Calculated properties

| crystal | space group | case | theory | result | experiment |
|---|---|---|---|---|---|
| PtSi2 (platinum silicide) | Pnnm | - | r2SCAN meta-GGA | shear modulus 79 GPa; Young's modulus 203 GPa | - |
| MgZnS2 (magnesium zinc sulfide) | Pna21 | - | HSE06 hybrid DFT | lattice thermal conductivity in its best direction at 300 K by the Boltzmann equation in HSE06 13.43 W/(m K) | - |
| ScGe2 (scandium germanide) | Cmcm | - | r2SCAN meta-GGA | density 5.72 g/cm³; energy above competing phases 20 meV/atom; cohesive energy 4.50 eV/atom; states at Fermi level 0.37 per eV per atom | - |
| monoclinic MnSb2S4 | C2/m | - | HSE06, on the structure from r2SCAN+rVV10 | electronic permittivity 8.62 | - |
| baddeleyite-type TiO2 | - | - | r2SCANh | energy of formation -3.32 eV/atom | TiO2 (TiO2 type): formation enthalpy -945 kJ/mol |
| Al3SiCN3 | Pmn21 | (010) surface | r2SCAN meta-GGA | surface energy 2.01 J/m2 | - |
| ZrTa2C3 (zirconium tantalum carbide) | Immm | - | r2SCAN meta-GGA | volume 11.7 Å³/atom | - |
| HfB2O5 | P4/nbm | - | r2SCAN meta-GGA | volume 10.0 Å³/atom | - |